DFT results

## N in-diffusion at Al-terminated Al<sub>3</sub>Ta(110), θ_N = 4.3 nm⁻² (3 atoms/cell), least-bound adatom, IS: lowest on-surface minimum, FS: lowest subsurface minimum at depth ≤ 2.15 Å, rest of the adlayer still adsorbed
rev-vdW-DF2 results
remark: not checked against measurements
energy barrier for the entire pathway, neglecting zero-point vibrational energy: 1.18 eV
barrier zero-point correction ΔZPE: -0.03 eV
preexponential factor A at 300 °C: 8.3e+12 s⁻¹

## amorphous In-Zn-O with In:Zn = 5:1, In atom (bonded to 5 O; to 6 O without the defect; 2.56 Å from the defect) at an O vacancy (charge +2; the missing O was bonded to 4 In; nearest metals In at 2.4 Å, In at 2.4 Å, In at 2.6 Å, In at 2.7 Å and In at 3.6 Å)
LAK on r²SCAN geometries results
remark: such values missed their lab check, which had only other elements; a learned potential made the glass; the sign means little, as η is near 1
¹¹⁵In C_Q: -206 MHz